Computed values

| Formula | Space group | System | Method | Result |
|---|---|---|---|---|
| Zr5Sb2 | Ibam | - | r2SCAN | crystal density 7.32 g cm⁻³; E<sub>compound</sub> − E<sub>competing</sub> phases 72 meV per atom; atomization energy per atom 5.35 eV atom⁻¹; DOS(E<sub>F</sub>) 0.74 per eV per atom |
| Co<sub>3</sub>CdN | Pm-3m | - | r2SCAN | crystal density 9.02 g cm⁻³; atomization energy per atom 3.93 eV atom⁻¹; DOS(E<sub>F</sub>) 0.549 per eV per atom |
| CaBeO<sub>2</sub> | P3<sub>1</sub>21 | - | r2SCAN | crystal density 3.21 g cm⁻³; E<sub>compound</sub> − E<sub>competing</sub> phases 33 meV per atom; atomization energy per atom 5.96 eV atom⁻¹ |
| SrLa2O4 | Pnma | - | r2SCAN | crystal density 6.11 g cm⁻³; E<sub>compound</sub> − E<sub>competing</sub> phases 43 meV per atom; atomization energy per atom 6.44 eV atom⁻¹ |
| Au3Cd3In4 | Im-3m | no spin | r2SCAN | crystal density 10.18 g cm⁻³; atomization energy per atom 2.52 eV atom⁻¹; DOS(E<sub>F</sub>) 0.237 per eV per atom |
| ZrGa<sub>4</sub> | P4/mmm | - | r2SCAN | crystal density 6.97 g cm⁻³; E<sub>compound</sub> − E<sub>competing</sub> phases 34 meV per atom; atomization energy per atom 3.79 eV atom⁻¹; DOS(E<sub>F</sub>) 0.33 per eV per atom |
| CsSr<sub>3</sub>Ni<sub>8</sub>Ge<sub>2</sub>As<sub>6</sub> | P4/mmm | - | r2SCAN | crystal density 6.25 g cm⁻³; E<sub>compound</sub> − E<sub>competing</sub> phases 34 meV per atom; atomization energy per atom 4.02 eV atom⁻¹; DOS(E<sub>F</sub>) 0.61 per eV per atom |
| NbRh<sub>5</sub>Se | P4/mmm | - | r2SCAN | crystal density 10.80 g cm⁻³; E<sub>compound</sub> − E<sub>competing</sub> phases 3 meV per atom; atomization energy per atom 5.62 eV atom⁻¹; DOS(E<sub>F</sub>) 0.70 per eV per atom |
| Mn<sub>2</sub>Co<sub>2</sub>GeSi | P2<sub>1</sub>/m | - | r2SCAN | crystal density 7.28 g cm⁻³; E<sub>compound</sub> − E<sub>competing</sub> phases 37 meV per atom; atomization energy per atom 4.42 eV atom⁻¹; DOS(E<sub>F</sub>) 0.15 per eV per atom |
| D019 Fe<sub>3</sub>Ge | P6<sub>3</sub>/mmc | - | r2SCAN | crystal density 8.13 g cm⁻³; E<sub>compound</sub> − E<sub>competing</sub> phases 37 meV per atom; atomization energy per atom 4.51 eV atom⁻¹; DOS(E<sub>F</sub>) 0.53 per eV per atom |
| Y<sub>4</sub>Ga<sub>3</sub>Te | Cmcm | - | r2SCAN | crystal density 5.70 g cm⁻³; E<sub>compound</sub> − E<sub>competing</sub> phases 6 meV per atom; atomization energy per atom 4.38 eV atom⁻¹; DOS(E<sub>F</sub>) 0.55 per eV per atom |
| ScV<sub>2</sub>C<sub>2</sub> | R-3m | - | r2SCAN | crystal density 4.92 g cm⁻³; E<sub>compound</sub> − E<sub>competing</sub> phases 93 meV per atom; atomization energy per atom 6.26 eV atom⁻¹; DOS(E<sub>F</sub>) 0.43 per eV per atom |
| K3Mn2H2Cl5 | Immm | - | r2SCAN+rVV10 | crystal density 2.64 g cm⁻³; E<sub>compound</sub> − E<sub>competing</sub> phases 68 meV per atom; atomization energy per atom 3.27 eV atom⁻¹ |
| Ti<sub>11</sub>Ta<sub>7</sub>Sn<sub>9</sub>C<sub>12</sub> | P31m | - | r2SCAN | crystal density 8.82 g cm⁻³; E<sub>compound</sub> − E<sub>competing</sub> phases 19 meV per atom; atomization energy per atom 6.55 eV atom⁻¹; DOS(E<sub>F</sub>) 0.41 per eV per atom |
| GdAgMg<sub>8</sub>Hg<sub>22</sub>Te<sub>32</sub> | Cm | - | r2SCAN+rVV10 | crystal density 6.73 g cm⁻³; E<sub>compound</sub> − E<sub>competing</sub> phases 32 meV per atom; atomization energy per atom 2.25 eV atom⁻¹ |
| CsLa<sub>2</sub>AgTe<sub>4</sub> | Cmcm | - | r2SCAN+rVV10 | crystal density 5.74 g cm⁻³; E<sub>compound</sub> − E<sub>competing</sub> phases 1 meV per atom; atomization energy per atom 4.30 eV atom⁻¹ |
| CsCuUTeSe<sub>2</sub> | Cmcm | - | r2SCAN+rVV10 | crystal density 6.24 g cm⁻³; E<sub>compound</sub> − E<sub>competing</sub> phases 19 meV per atom; atomization energy per atom 4.34 eV atom⁻¹ |
| Ag<sub>9</sub>Ta<sub>8</sub>O<sub>24</sub> | R-3 | - | r2SCAN | crystal density 8.30 g cm⁻³; E<sub>compound</sub> − E<sub>competing</sub> phases 77 meV per atom; atomization energy per atom 5.95 eV atom⁻¹; DOS(E<sub>F</sub>) 0.11 per eV per atom |
| Na<sub>2</sub>Ba<sub>2</sub>(O<sub>2</sub>)<sub>3</sub> | C2/m | - | r2SCAN | crystal density 4.53 g cm⁻³; E<sub>compound</sub> − E<sub>competing</sub> phases 14 meV per atom; atomization energy per atom 4.04 eV atom⁻¹ |
| Sc<sub>2</sub>MoSi<sub>2</sub> | Immm | - | r2SCAN | crystal density 4.64 g cm⁻³; E<sub>compound</sub> − E<sub>competing</sub> phases 138 meV per atom; atomization energy per atom 5.23 eV atom⁻¹; DOS(E<sub>F</sub>) 0.54 per eV per atom |
| Ni<sub>11</sub>Ge<sub>3</sub>Si<sub>3</sub> | Pmn2<sub>1</sub> | - | r2SCAN | crystal density 8.09 g cm⁻³; E<sub>compound</sub> − E<sub>competing</sub> phases 35 meV per atom; atomization energy per atom 4.89 eV atom⁻¹; DOS(E<sub>F</sub>) 0.51 per eV per atom |
| SnTaS3 | P-1 | - | r2SCAN+rVV10 | crystal density 5.94 g cm⁻³; E<sub>compound</sub> − E<sub>competing</sub> phases 20 meV per atom; atomization energy per atom 5.13 eV atom⁻¹; DOS(E<sub>F</sub>) 0.32 per eV per atom |
| Ta<sub>4</sub>Nb<sub>2</sub>PdTe | Cmcm | - | PBEsol | crystal density 12.57 g cm⁻³; E<sub>compound</sub> − E<sub>competing</sub> phases 93 meV per atom; DOS(E<sub>F</sub>) 0.83 per eV per atom |
| MgWN<sub>2</sub> | P6<sub>3</sub>/mmc | - | r2SCAN | crystal density 10.15 g cm⁻³; E<sub>compound</sub> − E<sub>competing</sub> phases -201 meV per atom; atomization energy per atom 5.90 eV atom⁻¹ |
| Ta3MoNi2 | Fmm2 | - | r2SCAN | crystal density 13.89 g cm⁻³; E<sub>compound</sub> − E<sub>competing</sub> phases 76 meV per atom; atomization energy per atom 6.65 eV atom⁻¹; DOS(E<sub>F</sub>) 0.77 per eV per atom |
| Gd<sub>7</sub>Cu<sub>16</sub>ZnO<sub>32</sub> | P1 | - | r2SCAN+U | crystal density 7.27 g cm⁻³ |
| GdAs<sub>23</sub>Te<sub>12</sub>Se<sub>24</sub> | Cm | - | r2SCAN+D3 | crystal density 5.65 g cm⁻³; E<sub>compound</sub> − E<sub>competing</sub> phases 23 meV per atom |
| Mg<sub>6</sub>MoTe<sub>35</sub>O<sub>78</sub> | P1 | - | r2SCAN | crystal density 5.73 g cm⁻³; E<sub>compound</sub> − E<sub>competing</sub> phases 17 meV per atom; atomization energy per atom 3.93 eV atom⁻¹ |
| Ra<sub>4</sub>TiO<sub>6</sub> | Amm2 | - | r2SCAN | crystal density 8.27 g cm⁻³; E<sub>compound</sub> − E<sub>competing</sub> phases 65 meV per atom; atomization energy per atom 5.40 eV atom⁻¹ |
| NaSrCaInO<sub>4</sub> | P2/c | - | r2SCAN | crystal density 4.95 g cm⁻³; atomization energy per atom 4.79 eV atom⁻¹ |
| Ta4Mo3PtC6 | P-6m2 | - | r2SCAN | crystal density 13.02 g cm⁻³; E<sub>compound</sub> − E<sub>competing</sub> phases 94 meV per atom; atomization energy per atom 7.52 eV atom⁻¹; DOS(E<sub>F</sub>) 0.41 per eV per atom |
| Ni<sub>8</sub>CrNb<sub>15</sub>O<sub>48</sub> | P1 | - | r2SCAN+U | crystal density 5.58 g cm⁻³; E<sub>compound</sub> − E<sub>competing</sub> phases 14 meV per atom |